PBE+D3(BJ) run on Bi3SbTe6 in #6, 2D form, layer count 2 (remark: doubtful) finished: ionization potential = 4.9 eV